bare W(110) surface, reaction Ru(EtCp)(NC4H4) → C11H12NRu* + H* (by C-H scission; Ru(EtCp)(NC4H4) = (ethylcyclopentadienyl)(pyrrolyl)ruthenium), 1.13 nm² slab cell, gas phase at 10 Pa | transition-state theory on r2SCAN+rVV10 (remark: this method missed its lab check on sticking probabilities; assumes that the H is carried off; crowded by its periodic images; the adsorbed molecule has a nearly broken bond; with estimated vibrations) | log10(net TOF / s⁻¹) at 150 °C, without competing reactions -3.2 | log10(net TOF / s⁻¹) at 250 °C, without competing reactions -0.1 | log10(net TOF / s⁻¹) at 350 °C, without competing reactions 2.0 | log10(net TOF / s⁻¹) at 450 °C, without competing reactions 3.4
quartz (silicon dioxide) (space group P3221), As incorporated on the O sublattice, energetically preferred configuration in each charge state | r2SCAN (remark: not checked against measurements) | charge-state -1 relaxation volume, Fermi level pinned to the valence band edge 36.7 Å3 | relaxation volume in charge state -1 with the Fermi level at the conduction band minimum 21.8 Å3 | dE_f/dε_∥ ((001) biaxial strain, tension positive, charge state -1, EF = E_VBM) -169 meV/% | minimum ∂E_form/∂ε over orientations, uniaxial tension along [100] with lateral relaxation, charge state -1, Fermi level at Ev -103 meV/% | strain coefficient of the formation energy (tension positive) for uniaxial loading along [100] with free lateral relaxation, most positive over orientations, charge -1, Fermi level at EV -50 meV/%